Simulation summary

We ran HSE on a Cu substitutional on Zn in La2ZnVO6 (R-3, no. 148) (1 in every 4 substituted) (remark: doubtful) and found that its computed largest gap near EF is 1.101 eV, its computed occupied-unoccupied gap is 1.101 eV, its net μ_spin per cell is 3 μ_B and its largest local magnetic moment (spin contribution) is 0.940 μ_B.